Computed values

the reaction 40/13 ZrAl3(s) + Zr(N(CH3)2)4(g) → 17/13 Al4C3(s) + 4 AlN(s) + 53/13 ZrC(s) + 12 H2(g) was studied in RPBE//rev-vdW-DF2 (remark: this method missed its lab check, putting depositions too far uphill), where its ΔE_elec of reaction equals -5.48 eV, its thermodynamic driving force as ΔG of reaction at 200 °C, each gas at 1 bar equals -13.32 eV, its thermodynamic driving force as ΔG of reaction at 300 °C, each gas at 1 bar equals -14.39 eV and its thermodynamic driving force as ΔG of reaction at 400 °C, each gas at 1 bar equals -15.49 eV.

the reaction W((CH3)3CN)2(N(CH3)2)2(g) + 5 chd(g) → W(s) + 5 cyclo[CH2CH2CH2CH2CHCH](g) + 2 CH3C(CH2)CH3(g) + 4 HCN(g) (chd: 1,3-cyclohexadiene) was studied in rev-vdW-DF2 (remark: this method missed its lab check, putting depositions too far uphill), where its ΔE_elec of reaction equals 2.71 eV, its thermodynamic driving force as ΔG of reaction at 200 °C, each gas at 1 bar equals -1.16 eV, its thermodynamic driving force as ΔG of reaction at 300 °C, each gas at 1 bar equals -1.90 eV and its thermodynamic driving force as ΔG of reaction at 400 °C, each gas at 1 bar equals -2.63 eV.

the reaction MoO2I2(g) + 7/3 BH3(g) → Mo(s) + 1/3 BI3(g) + 2 BH2OH(g) + HI(g) was studied in optB88-vdW//rev-vdW-DF2 (remark: this method missed its lab check, putting depositions too far uphill), where its ΔE_elec of reaction equals -2.55 eV, its thermodynamic driving force as ΔG of reaction at 200 °C, each gas at 1 bar equals -2.30 eV, its thermodynamic driving force as ΔG of reaction at 300 °C, each gas at 1 bar equals -2.29 eV and its thermodynamic driving force as ΔG of reaction at 400 °C, each gas at 1 bar equals -2.27 eV.

Within optB88-vdW//rev-vdW-DF2, the reaction Ta(N(CH3)2)5(g) + 3 N2H4(g) → TaN(s) + 10 HCN(g) + 16 H2(g) (remark: this method missed its lab check, putting depositions too far uphill) is found to have a ΔE_elec of reaction of 15.39 eV, a thermodynamic driving force as ΔG of reaction at 200 °C, each gas at 1 bar of -3.12 eV, a thermodynamic driving force as ΔG of reaction at 300 °C, each gas at 1 bar of -6.12 eV and a thermodynamic driving force as ΔG of reaction at 400 °C, each gas at 1 bar of -9.16 eV.

Within r²SCAN+rVV10//rev-vdW-DF2, the reaction MoO2Br2(g) + 5 Si2Cl6(g) + 2 H2(g) → MoSi2(s) + 1/2 SiBr4(g) + 15/2 SiCl4(g) + 2 H2O(g) (remark: this method missed its lab check, putting depositions too far uphill) is found to have a ΔE_elec of reaction of -3.28 eV, a thermodynamic driving force as ΔG of reaction at 200 °C, each gas at 1 bar of -3.96 eV, a thermodynamic driving force as ΔG of reaction at 300 °C, each gas at 1 bar of -4.14 eV and a thermodynamic driving force as ΔG of reaction at 400 °C, each gas at 1 bar of -4.30 eV.

Within rev-vdW-DF2, the reaction Zr(CH3O)(MeCp)2(CH3)(g) + 3 Al(CH3)3(g) → ZrAl3(s) + 7/3 cyclo[C(CH2)CHCHCHCH](g) + CO(g) + 1/2 H2(g) + 8 CH4(g) (remark: this method missed its lab check, putting depositions too far uphill) is found to have a ΔE_elec of reaction of 1.85 eV, a thermodynamic driving force as ΔG of reaction at 200 °C, each gas at 1 bar of -2.46 eV, a thermodynamic driving force as ΔG of reaction at 300 °C, each gas at 1 bar of -3.29 eV and a thermodynamic driving force as ΔG of reaction at 400 °C, each gas at 1 bar of -4.09 eV.

the reaction Sc(Me-amd)3(g) + SiH3N(CH3)2(g) → ScSi(s) + CH3NCH2(g) + 3 C2H4(g) + 6 HCN(g) + 13/2 H2(g) (Me-amd: N,N'-dimethylacetamidinate) was studied in optB88-vdW//rev-vdW-DF2 (remark: this method missed its lab check, putting depositions too far uphill), where its ΔE_elec of reaction equals 15.70 eV, its thermodynamic driving force as ΔG of reaction at 200 °C, each gas at 1 bar equals 4.06 eV, its thermodynamic driving force as ΔG of reaction at 300 °C, each gas at 1 bar equals 2.02 eV and its thermodynamic driving force as ΔG of reaction at 400 °C, each gas at 1 bar equals -0.01 eV.

Within optB88-vdW//rev-vdW-DF2, the reaction Ni(EtCp)2(g) + 3 Al(N(CH3)2)3(g) → NiAl3(s) + 23/2 C2H2(g) + 9 HCN(g) + 20 H2(g) (remark: this method missed its lab check, putting depositions too far uphill) is found to have a ΔE_elec of reaction of 48.15 eV, a thermodynamic driving force as ΔG of reaction at 200 °C, each gas at 1 bar of 17.33 eV, a thermodynamic driving force as ΔG of reaction at 300 °C, each gas at 1 bar of 12.12 eV and a thermodynamic driving force as ΔG of reaction at 400 °C, each gas at 1 bar of 6.87 eV.